PBEsol predicts that palladium at the germanium position (Pd_{Ge}) in zincblende Ge₀.₅Si₀.₅ (ordered model, charge q = 0) (remark: rough, as its electronic state depends on the k-points) has a distance from Pd to Si (the 4 nearest Si) of 2.33 Å.